DFT results

Within r2SCAN, a neutral missing O atom (site 4 of 8) in Al10MgO16 in R3m, no. 160 (27-atom cell, μ_i = μ_i(pure element)) is found to have a formation energy E_f of 7.2 eV. A (11-20)-oriented surface of Sc2SiS in R-3m, no. 166 (5.5 Å thick film) was studied in r²SCAN+rVV10, where its DOS near E_F (about ±0.2 eV) equals 0.786 states/eV per atom. A (110)-oriented surface of Al2RhRu2Nb in P4mm, no. 99 (6.5 Å thick film) was studied in HSE06, where its computed band gap equals 0.0 eV. Within PBEsol, La2SrP in R3m, no. 160 is found to have an atomic volume of 38 Å^3/atom. A (11-20)-oriented surface of AgNiPt2 in R-3m, no. 166 (4.1 Å thick film) was studied in PBEsol, where its surface energy equals 2.1 J/m². Bi4Se4ICl3 in Pm was studied in MACE-MPA-0 (machine-learned potential), where its highest Gamma-point phonon wavenumber of the calculated cell equals 199.7 1/cm. LiRbTe in P4/nmm, no. 129 was studied in HSE06, where its isotropic shear modulus μ (Hill approximation) equals 11.30 GPa, its polycrystalline Young's modulus (Hill) equals 28.26 GPa, its elastic stiffness constant C11 equals 37.23 GPa, its elastic stiffness constant C12 equals 9.18 GPa, its elastic stiffness constant C13 equals 12.29 GPa and its elastic stiffness constant C33 equals 28.30 GPa. Within HSE06, a Ni substitutional on Co in orthorhombic cobalt diselenide (site fraction 1/8) is found to have a substitutional energy of -0.1 eV. Within r²SCAN+rVV10, a neutral Mo-on-Nb antisite defect (site 2 of 2) in MoNb2ZrS8 in P3m1, no. 156 (36-atom cell, μ_i = μ_i(pure element)) (remark: doubtful) is found to have a formation energy E_f of 1.0 eV. Within r²SCAN+SOC, La2PTe in R3m, no. 160 (remark: doubtful: it includes the strain energy of another functional's geometry) is found to have a heat of formation of -1.9 eV/atom. TiSe2S in P21/m, no. 11 was studied in r²SCAN+D3(BJ), where its atomic volume equals 20 Å^3/atom. Within PBEsol, a neutral As vacancy in HfZrSbAs in P-6m2 (32-atom cell, from the pure elements) is found to have a formation energy E_f of 4.4 eV. A (010)-oriented slab of chromic oxide (film thickness ~8 Å) was studied in MS-B86bl (remark: not the ground state), where its EA equals 3.0 eV. A B substitutional on N (next to 1 Mo and 5 W) in MoW2ZrN2 in P4mm, no. 99 (with 25% boron) was studied in v2-sregTM, where its DOS near E_F (about ±0.4 eV) equals 0.631 states/eV per atom. An Y substitutional on Ti in titanium mononitride (site fraction 1/16) was studied in vdW-DF-cx (remark: doubtful: it includes the strain energy of another functional's geometry), where its substitutional energy equals 1.5 eV. A (10-10)-oriented surface of Al2AgAu2La in P-3m1, no. 164 (11.5 Å thick film) was studied in r²SCAN+SOC, where its DOS near E_F (about ±0.2 eV) equals 0.548 states/eV per atom.